Simulation summary

Compound  Space group  Case  Method  Remark  Result
ScPd2In7  I4/mmm  -  DFT (LDA)  -  density of states within about 0.2 eV of the Fermi energy 0.321 states/eV per atom
Ir2CoAl4  R-3m  (0001) surface, 19.9 Å film  optB86b-vdW  -  density of states within about 0.2 eV of the Fermi energy 0.514 states/eV per atom
ZrTi2Ni9  R-3m  (0001)-oriented surface, film 6.2 angstroms in thickness  HSE12s  -  density of states within about 0.2 eV of the Fermi energy 0.455 states/eV per atom
La5Ag4Sn  P4/mmm  -  HISS  -  density of states within about 0.2 eV of the Fermi energy 0.722 states/eV per atom
Sc4TiN4  I4/m  (100)-oriented surface, film 10.4 angstroms in thickness  DFT-PBEsol  -  density of states within about 0.2 eV of the Fermi energy 0.438 states/eV per atom
Ca3Ga2Ge2  Immm  (010)-oriented surface, film 4.4 angstroms in thickness  DFT-r2SCAN  -  density of states within about 0.2 eV of the Fermi energy 0.743 states/eV per atom
LaScNi2Ga2  P-3m1  (11-20)-oriented surface, film 8.5 angstroms in thickness  DFT-HSE06  -  density of states within about 0.2 eV of the Fermi energy 0.694 states/eV per atom
La2YO3  P-3m1  (10-10)-oriented surface, film 12.1 angstroms in thickness  BEEF-vdW  -  density of states within about 0.2 eV of the Fermi energy 0.479 states/eV per atom
Pd2Cu2Sn  C2/m  (001) surface, 13.6 Å film  DFT-HSE06  -  density of states within about 0.2 eV of the Fermi energy 0.279 states/eV per atom
Y5PtTe4  I4/mmm  -  DFT-r2SCAN  doubtful  density of states within about 0.2 eV of the Fermi energy 0.588 states/eV per atom
MgNi4P2  R-3m  (11-20) surface, 5.6 Å film  SOGGA  -  density of states within about 0.2 eV of the Fermi energy 0.595 states/eV per atom
HfMo2Ga2  -  (100) film, about 10 Å thick (on the ordered crystal's own axes), with Sn for the outermost Ga  DFT-PBEsol  -  density of states within about 0.2 eV of the Fermi energy 0.762 states/eV per atom
Ta5Mo4Pt  P4/mmm  -  HISS  -  density of states within about 0.2 eV of the Fermi energy 0.423 states/eV per atom
Co2NiAg  I4/mmm  (100)-oriented surface, film 5.4 angstroms in thickness  DFT-r2SCAN  -  density of states within about 0.2 eV of the Fermi energy 0.942 states/eV per atom; DOS spin polarization near E_F -68.01 %; maximum site-projected spin moment 2.109 μ_B
Au2GaSn2  Cmc21  (110)-oriented surface, film 8.1 angstroms in thickness  r²SCAN+rVV10  -  density of states within about 0.2 eV of the Fermi energy 0.365 states/eV per atom
Sc2FeIn  P4/mmm  (110) surface, 6.7 Å film  DFT-r2SCAN  -  density of states within about 0.2 eV of the Fermi energy 0.940 states/eV per atom; DOS spin polarization near E_F -35.35 %; maximum site-projected spin moment 2.866 μ_B
InBi3Te4  I4/mmm  (100)-oriented surface, film 9.6 angstroms in thickness  HSE03  -  density of states within about 0.2 eV of the Fermi energy 0.411 states/eV per atom
CaLa2Zn  Immm  -  vdW-DF-cx  -  density of states within about 0.2 eV of the Fermi energy 1.047 states/eV per atom; average Fermi velocity 3.011 10⁵ m/s
PdAuSb2  P-3m1  (10-10)-oriented surface, film 7.4 angstroms in thickness  MS-B86bl  -  density of states within about 0.2 eV of the Fermi energy 0.512 states/eV per atom
Zr5In  Cmmm  (100)-oriented surface, film 8.8 angstroms in thickness  DFT-r2SCAN  -  density of states within about 0.2 eV of the Fermi energy 1.297 states/eV per atom
CaZn  R-3m  (11-20)-oriented surface, film 8.7 angstroms in thickness  DFT-PBEsol  -  density of states within about 0.2 eV of the Fermi energy 1.020 states/eV per atom
CaScTiPt2  I-4m2  -  rev-vdW-DF2  -  density of states within about 0.2 eV of the Fermi energy 0.861 states/eV per atom
LaAg2Al2  P4/nmm  -  r²SCAN+D3(BJ)-ATM  -  density of states within about 0.2 eV of the Fermi energy 0.584 states/eV per atom
Sc3Ir2In3  P-62m  (10-10) surface, 6.4 Å film  DFT-PBEsol  -  density of states within about 0.2 eV of the Fermi energy 0.837 states/eV per atom
Fe4Co  P-3m1  (0001)-oriented surface, film 19.2 angstroms in thickness  DFT-r2SCAN  -  density of states within about 0.2 eV of the Fermi energy 1.393 states/eV per atom
Ni2AuGa  -  (100)-oriented film, ≈9-Å-thick layer with the outermost Ni substituted by Pt, indices in the ordered crystal's lattice basis  DFT-HSE06  -  density of states within about 0.2 eV of the Fermi energy 0.315 states/eV per atom
Nb2WCrC2  P4mm  -  DFT-r2SCAN  -  density of states within about 0.2 eV of the Fermi energy 0.525 states/eV per atom
Sr3PdSn3Bi2  P-62m  -  DFT-PBEsol  -  density of states within about 0.2 eV of the Fermi energy 0.487 states/eV per atom
Pd2B  Pnnm  (010)-oriented surface, film 10.2 angstroms in thickness  HSEsol  -  density of states within about 0.2 eV of the Fermi energy 0.208 states/eV per atom
YMn2B2  I4/mmm  (100) surface, 6.9 Å film  DFT (LDA)  -  density of states within about 0.2 eV of the Fermi energy 1.024 states/eV per atom; DOS spin polarization near E_F -10.54 %; maximum site-projected spin moment 2.852 μ_B
PdNi4  C2/m  (100)-oriented surface, film 3.6 angstroms in thickness  DFT (LDA)  -  density of states within about 0.2 eV of the Fermi energy 2.151 states/eV per atom; DOS spin polarization near E_F -77.72 %; maximum site-projected spin moment 0.807 μ_B
Ba2Sc2Sb2P  I4/mmm  (100)-oriented surface, film 7.4 angstroms in thickness  DFT-r2SCAN  -  density of states within about 0.2 eV of the Fermi energy 0.597 states/eV per atom